Computed values

Si–C–N glass (46 at.% Si, 15 at.% C and 39 at.% N, density 2.972 g/cm³) by DFT (r2SCAN) (remark: a learned potential made the glass) -> zero-frequency dielectric constant 10.5
amorphous In34Al26Mg24Zn16 oxide by DFT (r2SCAN) (remark: a learned potential made the glass) -> zero-frequency dielectric constant 12.7
Hf₀.₇₆Ta₀.₁₉Si₀.₀₅O₂.₁ glass by DFT (r2SCAN) (remark: a learned potential made the glass) -> zero-frequency dielectric constant 17.7
Ge₀.₁Sb₀.₂₃Se₀.₆₇ glass by DFT (r2SCAN) (remark: a learned potential made the glass) -> zero-frequency dielectric constant 19.2
Mg₀.₃₈Al₀.₃₁Si₀.₂Na₀.₁₁O₁.₃ glass by DFT (r2SCAN) (remark: a learned potential made the glass) -> zero-frequency dielectric constant 7.63
Sn₀.₃₁Zn₀.₃Mg₀.₂₄Ga₀.₁₅O₁.₃₈₅ glass by DFT (r2SCAN) (remark: a learned potential made the glass) -> zero-frequency dielectric constant 14.1
Zn₀.₃₅Si₀.₂₉Sn₀.₂₂Ga₀.₁₄O₁.₅₈ glass by DFT (r2SCAN) (remark: a learned potential made the glass) -> zero-frequency dielectric constant 9.96
amorphous Al50La28Nb22 oxide by DFT (r2SCAN) (remark: a learned potential made the glass) -> zero-frequency dielectric constant 15.2
Al₀.₅Si₀.₃Y₀.₂O₁.₆₅ glass by DFT (r2SCAN) (remark: a learned potential made the glass) -> zero-frequency dielectric constant 7.93
Si₀.₆₃La₀.₃₇O₁.₈₁₅ glass by DFT (r2SCAN) (remark: a learned potential made the glass) -> zero-frequency dielectric constant 10.7
Zr₀.₅Si₀.₄₄Hf₀.₀₆O₂ glass by DFT (r2SCAN) (remark: a learned potential made the glass) -> zero-frequency dielectric constant 12.3
aluminum strontium oxynitride glass (Sr/(Al+Sr) = 0.13, N/(N+O) = 0.21) by DFT (r2SCAN) (remark: a learned potential made the glass) -> zero-frequency dielectric constant 10.2
amorphous Al37B33Si22Y8 oxide by DFT (r2SCAN) (remark: a learned potential made the glass) -> zero-frequency dielectric constant 6.07
amorphous Sb48Ge10Te27Se15 by DFT (r2SCAN) (remark: a learned potential made the glass) -> zero-frequency dielectric constant 41.3
Ge₀.₀₅Sb₀.₂₄S₀.₇₁ glass by DFT (r2SCAN) (remark: a learned potential made the glass) -> zero-frequency dielectric constant 14.2
amorphous Hf52La30Al18 oxynitride with 19% N by DFT (r2SCAN) (remark: a learned potential made the glass) -> zero-frequency dielectric constant 20.9
Ge₀.₃₁Te₀.₃₆Se₀.₃₃ glass by DFT (r2SCAN) (remark: a learned potential made the glass) -> zero-frequency dielectric constant 17.3
In₀.₅₆Zn₀.₄₄O₁.₂₈ glass by DFT (r2SCAN) (remark: a learned potential made the glass) -> zero-frequency dielectric constant 15.2
hafnium zirconium silicon oxynitride glass (Zr/(Hf+Zr+Si) = 0.12, Si/(Hf+Zr+Si) = 0.1, N/(N+O) = 0.21) by DFT (r2SCAN) (remark: a learned potential made the glass) -> zero-frequency dielectric constant 20.1
Nb₀.₃₅Ta₀.₀₇Te₀.₅₈O₂.₂₁ glass by DFT (r2SCAN) (remark: a learned potential made the glass) -> zero-frequency dielectric constant 26.1
As₀.₄₈Te₀.₅₂ glass by DFT (r2SCAN) (remark: a learned potential made the glass) -> zero-frequency dielectric constant 29.5
hafnium lanthanum aluminum oxynitride glass (La/(Hf+La+Al) = 0.1, Al/(Hf+La+Al) = 0.08, N/(N+O) = 0.32) by DFT (r2SCAN) (remark: a learned potential made the glass) -> zero-frequency dielectric constant 22.7
Ge₀.₁₄As₀.₂₃Se₀.₂₃S₀.₄ glass by DFT (r2SCAN) (remark: a learned potential made the glass) -> zero-frequency dielectric constant 7.40
amorphous Si27Te37Se26S10 by DFT (r2SCAN) (remark: a learned potential made the glass) -> zero-frequency dielectric constant 8.17